| crystal | case | theory | average Bader charge of Lu [e] | average Bader charge of Hf [e] | average Bader charge of O [e] |
|---|---|---|---|---|---|
| polar orthorhombic (Pca21) HfO2 with Lu on 6.25% of the cation sites and compensating vacancies on 1.56% of the O sites | stress-free, one quasi-random Hf30Lu2O63 cell | r²SCAN+rVV10 | 2.21 | 2.73 | -1.37 |